Computed values

gaseous CNMe, name: methyl isocyanide
functional: ωB97X-D3(BJ)
minimum C-N bond length: 1.164 Å
largest carbon–nitrogen bond length: 1.424 Å
bond length r(C-H): 1.090 Å

freestanding (10-10)-oriented film of wurtzite GaN (P63mc, 3 cation layers thick), clean slab
functional: r2SCAN+rVV10
remark: not checked against measurements
surface energy γ (mean of both faces): 2.06 J m-2
total energy with respect to the bulk wurtzite structure (space group P63mc): 708.5 meV per cation
magnitude of the vacuum potential step across the slab: 0.00 eV

antipolar orthorhombic (Pbca) HfO2 with Zr on 25% of the cation sites, with the dopants filling adjacent cation planes in turn, normal to the polar phase's c axis, relaxed lattice, Hf24Zr8O64 simulation cell
functional: r2SCAN+rVV10
V per cation: 33.06 Å^3

SiC [P63mc], 4H, equibiaxial tensile strain in the (0001) plane, out-of-plane stress relaxed
functional: r²SCAN
initial slope of the equibiaxial stress–strain curve: 628 GPa

Cl⁻ substitution at [PtCl5(OH)]²⁻ in water (consuming H⁺ and giving [PtCl6]²⁻ + H2O)
functional: ωB97M-V/C-PCM//B3LYP-D4 with no outer waters and a literature proton hydration energy
remark: not checked against measurements, and ωB97M-V/SMD's mean absolute error on binding constants is 8.1 log units
log10(Keq) at T = 25 °C: 8.3

clean (110) surface of molybdenum, Hf atom (bonded to 4 Cl, and to 4 Mo of the surface) of intact adsorbed HfCl4, θ = 0.89 nm⁻²
functional: r2SCAN on r2SCAN+rVV10 geometries
atoms-in-molecules (AIM) charge on Hf in the ground state: 1.65 e
atoms-in-molecules (AIM) charge on Hf with the core vacancy present and its charge counted: 1.23 e
Bader electrons gained by the adsorbate upon core-hole creation (overestimates the charge transfer): 1.29

surface reaction CH3CH(CH3)OH_ads → CH3C(CH3)OH_ads + H_ads on single-crystal Ir(111)
functional: RPBE//rev-vdW-DF2
remark: not checked against measurements
surface reaction energy ΔE, each adsorbate in its own cell: 0.25 eV

Pt5SiSb [P4/mmm], structure optimized with r2SCAN
functional: r2SCAN + Boltzmann transport with a constant relaxation time
remark: this method missed its lab check on Hall coefficients for a constant mean free path
295 K ordinary Hall coeff. (low field, B along a, − for electrons, + for holes): -2.53 ×10⁻¹⁰ m³/C
295 K low-field ordinary Hall coefficient (B along c, electrons negative, holes positive): 2.41 ×10⁻¹⁰ m³/C
ordinary Hall coefficient R0 in the weak-field limit at 295 K, averaged over directions (negative for electron-like carriers): -0.881 ×10⁻¹⁰ m³/C

isolated slab with 6 metal-atom layers built from bulk P42/nmc ZrO2 in the (101) orientation, indexed on a 3.6 × 3.6 × 5.2 Å cell, 1×2 cell, bare, doped with 2 Y for Zr and 1 O vacancy per 91 Å² cell, dopants in the middle layers
functional: r2SCAN+rVV10
remark: not checked against measurements; the k-mesh can miss a band edge
ionisation energy I measured to the upper of the slab's two vacuum levels: 7.27 eV
E_vac − E_VBM at the surface with the lower E_vac: 7.05 eV
electron affinity of the surface with the higher vacuum level: 2.90 eV
χ (surface with lower E_vac): 2.69 eV
calculated energy gap (counting any surface states): 4.37 eV

the gas-phase ion-pair formation e⁻ + IrBr2 → IrBr⁺ + Br⁻ + e⁻
functional: ωB97M-V//ωB97X-D3(BJ)
remark: not checked against measurements
minimum energy thermochemically required for the reaction at 0 K: 8.94 eV

gas-phase ion-pair formation e⁻ + SiH3(OtBu) → SiH3⁻ + OtBu⁺ (rearranged) + e⁻
functional: r2SCAN-D4//ωB97X-D3(BJ)
remark: not checked against measurements
minimum energy thermochemically required for the reaction at 0 K: 9.06 eV

interstitial N at the metastable form of the coincidence interface of C54 TiSi2(001) with N-terminated TiN(111), most stable site, one solute atom per 1.38 nm², matched at 7:19 surface cells, rotated by 4.2°, TiN strained by -3.1% and -3.6%, with a the shortest axis and c the longest
functional: r²SCAN
remark: an idealized interface, with no sites tried inside the TiN; the clean interface may be only metastable
shortest N-Si distance from the solute: 1.76 Å
shortest N-Ti distance from the solute: 2.21 Å
Bader charge on the N solute atom: -2.32 e
Voronoi volume of the N solute: 10.6 Å^3

amorphous In-Ga-Zn oxide (In:Ga:Zn = 1:3:2), O atom (bonded to 2 Ga and 1 Zn; 2.93 Å from the defect) at an O vacancy (charge 0; the missing O was bonded to 2 Ga and 1 Zn; nearest metals Ga at 1.5 Å, Ga at 1.8 Å, Zn at 2.7 Å, Ga at 3.4 Å and Zn at 3.5 Å)
functional: r²SCAN
remark: such values missed their lab check; a learned potential made the glass
¹⁷O NMR quadrupolar coupling parameter C_Q: 6.01 MHz
electric-field-gradient (EFG) asymmetry η: 0.34

Sb substituting for one Ru atom at a depth of 4.2 Å in Ru/Si-terminated RuSi(110) (CsCl structure)
functional: RPBE on rescaled rev-vdW-DF2 geometries
remark: the same calculation in rev-vdW-DF2 missed its lab check on pure metals
substitutional impurity formation energy (μ_Sb set by gaseous SbH3 minus 3/2 H2, μ_Ru by bulk solid Ru): 4.44 eV

amorphous SiO2 with one OH group to six Si (modelled as Si36O75H6), one H2 molecule
functional: transition-state theory on r2SCAN on r2SCAN+rVV10 geometries
remark: not checked against measurements; the glass is a bond-switching model; uncertain by an order of magnitude or more; a real film may be far more permeable
log10 P (P in mol m⁻¹ s⁻¹ Pa⁻¹, dilute gas, 25 °C, median of 5 cells): -21.5
log10 P (P in mol m⁻¹ s⁻¹ Pa⁻¹, dilute gas, 200 °C, median of 5 cells): -18.5
log10 P (P in mol m⁻¹ s⁻¹ Pa⁻¹, dilute gas, 400 °C, median of 5 cells): -16.9

dissociative electron attachment to gas-phase AsFBr2 yielding F⁻ and AsBr2
functional: B2GP-PLYP-D3(BJ)//ωB97X-D3(BJ)
remark: not checked against measurements
minimum energy thermochemically required for the reaction at 0 K: 1.02 eV

Al7GaN8 [Cm], In_Ga defect, alloy with an ordered atomic arrangement
functional: DD-RSH-CAM
In–N nearest-neighbour bond length for charge 0: 2.08 Å
off-centre displacement of the In atom at charge 0: 0.01 Å

hydrogen-terminated silicon (111) surface with a single hydrogen atom on every outermost silicon atom, ordered monolayer of the alkene C12H7F17 (Si-H* + R-CH=CH2 → Si-CH2CH2R*, R = 1H,1H,2H,2H-perfluorodecyl), areal density 3.13 nm⁻², 2-molecule supercell
functional: r2SCAN+rVV10 on rev-vdW-DF2 geometries
remark: this kind of calculation missed its lab check; such changes were mostly too negative
change in work function after coating, taken as the vacuum-level step with band bending neglected: 0.69 eV

monoclinic HfO2, space group P21/c, with Ga on 12.5% and Nb on 12.5% of cation sites, no applied stress, one SQS realization with cell contents Hf24Ga4Nb4O64
functional: r2SCAN+rVV10
O effective coordination number: 3.3
average bond length of O: 2.092 Å

the gas-phase ion-pair formation e⁻ + RuCpH → RuCp⁺ + H⁻ + e⁻
functional: CCSD(T)//ωB97X-D3(BJ)
remark: not checked against measurements; some of this molecule's thresholds have a large triples correction
minimum energy thermochemically required for the reaction at 0 K: 8.22 eV

isolated V⁰–Br⁰ atom pair, lowest-energy spin-unrestricted solution found
functional: scalar-relativistic r2SCAN
net number of unpaired electrons at 0.25 Å: 2
net number of unpaired electrons at 0.3 Å: 2
net number of unpaired electrons at 0.35 Å: 0.00
net number of unpaired electrons at 0.4 Å: 0.00
net number of unpaired electrons at 0.45 Å: 0.00
net number of unpaired electrons at 0.5 Å: 0.00

amorphous Ga-Zn oxide (Ga:Zn = 2:1), H atom (neighbours Ga at 1.64 Å (which has 3 O), Ga at 1.87 Å (4 O); nearest O at 2.50 and 2.59 Å) at an O vacancy holding one H (charge +1; as H on metal; the missing O was bonded to 3 Ga; nearest metals Ga at 1.8 Å, Ga at 2.0 Å, Ga at 2.3 Å, Ga at 3.3 Å and Zn at 3.4 Å)
functional: r²SCAN
remark: such values missed their lab check, which had only other elements; a learned potential made the glass
²H QCC (C_Q): 0.079 MHz
electric-field-gradient (EFG) asymmetry η: 0.22

PhSH adsorbed on diamond(100)-(2×1), with one H on each dimer atom, 0.99 intact molecules per nm²
functional: r2SCAN+rVV10
net QTAIM charge of the adsorbate: 0.01 e
vacuum level shift ΔE_vac due to adsorption: 0.01 eV

α-cristobalite SiO2(101) with 4.9 Q3 silanols (single Si-OH) per nm², reaction Ta-O-H* + Hf(NMe2)4 → Ta-O-Hf(NMe2)3* + HNMe2 (next cycle's ligand exchange; following O-H* + TaCl5 → O-TaCl4* + HCl and then O-TaCl4* + H2O → O-TaCl3(OH)* + HCl and then O-TaCl3(OH)* + H2O → O-TaCl2(OH)2* + HCl and then O-TaCl2(OH)2* + H2O → O-TaCl(OH)3* + HCl and then O-TaCl(OH)3* + H2O → O-Ta(OH)4* + HCl; the grafted Ta is bonded to one O and one OH of the surface), lateral cell area of 1.63 nm²
functional: ωB97M-V//r2SCAN+rVV10
remark: r2SCAN+rVV10 missed its lab check on barriers; no saddle was found
overall energy barrier including desorption (largest rise from any state to a later one): 0.85 eV